Calculated properties

(0001) Ag$_{2}$Tb$_{2}$Zn$_{15}$ surface in R$\bar{3}$m, #166; r2SCAN; molecular CH$_{4}$ adsorption energy (DFT, r2SCAN): -0.24 eV
CoV2Se4 in C2/m; PBEsol; mean atomic volume: 16.0 Å³/atom
tetragonal HfO$_{2}$; r2SCAN; self-trapped hole (STH) binding energy: 0.573 eV; separation between the STH level and the top of the valence band: 2.05 eV
Rh$_{4}$WZn$_{3}$ in P4/mmm, #123; r2SCAN; density: 11.98 g cm⁻³; decomposition energy ΔE$_{d}$ (compound minus competing phases): 14 meV/atom; energy of cohesion: 4.68 eV/atom; DOS(E$_{F}$): 0.28 per eV per atom
CaTi2O5 in Pmmn, Bi on Ti's site; r2SCAN, against HSE06's band edges; donor ionization energy ΔE$_{D}$ from the conduction band edge: 2.67 eV; defect acceptor level above the valence band edge: 2.57 eV; depth of the deepest CTL from the closest band edge: 2.26 eV
stannite CdCu$_{2}$SiTe$_{4}$; HSE06; calculated minimum direct energy gap: 1.28 eV
Pr3Si2 in P4/mbm, (310) surface; r2SCAN; specific surface energy: 1.05 J m⁻²
liberite (BeLi$_{2}$O$_{4}$Si); HSE06; calculated minimum direct energy gap: 8.30 eV
O$_{4}$SiZn$_{2}$ in R$\bar{3}$, #148; r2SCAN; density: 4.26 g cm⁻³; decomposition energy ΔE$_{d}$ (compound minus competing phases): -33 meV/atom; energy of cohesion: 4.97 eV/atom; vs lab value: density = 4 g/cm³ (willemite)
thortveitite-type O$_{7}$Sc$_{2}$Si$_{2}$; r2SCAN+U; incompressibility: 173 GPa
S$_{7}$Y$_{5}$ in C2/m, #12; r2SCAN+rVV10; G: 42 GPa; Young's modulus of elasticity: 108 GPa
Ba3(BO3)As in P63/mmc; QSGW with the vertex; E$_{g}$ (QSGW with vertex corrections): 3.16 eV; E$_{g}$^dir (QSGW + vertex): 3.29 eV
(001) Ca$_{3}$InP$_{3}$ surface in Pnma, #62; r2SCAN; specific surface energy: 0.68 J m⁻²
Hg7Cd8RuTe8S8 in P1; r2SCAN+rVV10; formation energy from the elements: -0.35 eV/atom
(101) BiLa$_{17}$O$_{36}$Sc$_{6}$ surface in P1, #1; r2SCAN; specific surface energy: 1.06 J m⁻²
Fe5Co2 in R-3m; OFR2; maximum atomic magnetic moment μ$_{max}$: 2.78 Bohr magnetons; saturation magnetisation μ_0M_s: 2.44 T; absolute value of the spin polarization at E$_{F}$: 15 %; energy by which FM order is favored over the best competing order: 136 meV per magnetic atom
K2PdC2 in P-3m1, (10-10) surface; r2SCAN+rVV10; ionization potential: 2.32 eV
Ag$_{2}$GeHgS$_{2}$Se$_{2}$ in C2, #5; a fit to the RPA's screening (on r2SCAN's bands); reciprocal screening length: 1.21 Å⁻¹
Mg$_{2}$OSe in I$\bar{4}$2d, #122; HSE06; calculated minimum direct energy gap: 3.09 eV; calculated E$_{g}$ (with SOC): 2.70 eV
Ag$_{2}$BeGeSe$_{4}$ in I$\bar{4}$, #82; DD-r2SCANH with spin-orbit coupling; difference between the lowest direct and fundamental band gaps (E$_{dir}$ − E$_{g}$) in DD-r2SCANH: 0.01 eV
N$_{18}$W in P$\bar{3}$, #147, rhodium at an interstitial site (Rh$_\text{i}$); r2SCAN+rVV10, against HSE06's band edges; depth of the deepest CTL from the closest band edge: 0.78 eV
(11$\bar{2}$2) N$_{6}$Ta$_{5}$ surface in P6$_{3}$/mcm, #193; r2SCAN; workfunction: 4.11 eV
Cu$_{2}$P$_{2}$Zr in P$\bar{3}$m1, #164; r2SCAN; incompressibility: 138 GPa
YNbN2 in Pnma, (110) surface; r2SCAN; specific surface energy: 1.78 J m⁻²